Calculated properties

| compound | case | theory | remark | result |
|---|---|---|---|---|
| amorphous InGaZnO4 generated with a cooling rate of 270 K/ps | Zn atom (bonded to 4 O at 1.92 to 2.17 Å), defect-free, quenched sample 1 | DFT (r2SCAN) | such values missed their lab check; a learned potential made the glass | ⁶⁷Zn NMR quadrupolar coupling parameter C_Q 28.3 MHz; asymmetry η_Q of the quadrupole coupling tensor 0.49 |
| α-quartz SiO2(0001) with 9.7 geminal silanols per nm² | etch step (*O)2SiF2 + COF2(g) → (*O)SiF3 + *OCOF (COF2 breaking the Si-O back bond), 1.44 nm² cell | transition-state theory on HSE06-D3(BJ)//r²SCAN+rVV10 with a ωB97M-V cluster correction | r2SCAN+rVV10 missed its lab check on barriers | log10(r/s⁻¹) for barrier crossing per vacant site from the gas at 1 Torr and 25 °C -41.7; log10(r/s⁻¹) for barrier crossing per vacant site from the gas at 1 Torr and 250 °C -24.0; log10(r/s⁻¹) for barrier crossing per vacant site from the gas at 1 Torr and 600 °C -14.4; decadic logarithm of the barrier-crossing rate constant in s⁻¹ from the adsorbed state at 25 °C -36.0; decadic logarithm of the barrier-crossing rate constant in s⁻¹ from the adsorbed state at 250 °C -16.2; decadic logarithm of the barrier-crossing rate constant in s⁻¹ from the adsorbed state at 600 °C -5.7 |
| hydroxyl-covered monoclinic HfO2(-111) with OH densities of 2.3 nm⁻² (terminal) and 2.3 nm⁻² (bridging) | S atom (in ClOS; bonded to O and Cl, and to O of the surface) of reacted SOCl2 (split into ClOS (on Hf and O) and Cl (on Hf)), coverage 0.76 per nm² | HSE06 ΔSCF on r²SCAN+rVV10 geometries | not checked against measurements; other products may be lower; less sure, as electrons probably drifted into a level that the hole pulls down | S 2p3/2 XPS chemical shift with respect to S bound to O and 2 Cl in gas-phase SOCl2 -1.57 eV |